First-principles data

The reaction O-SbI2* + H2O → O-SbI(OH)* + HI (co-reactant's ligand exchange; following O-H* + SbI3 → O-SbI2* + HI; the grafted Sb is bonded to one O of the surface) on hydroxylated α-cristobalite SiO₂(101) with 4.9 single silanols per nm² (1.63 nm² cell) was studied in r2SCAN+rVV10, where its lower bound on the TS imaginary frequency equals 137 cm^-1.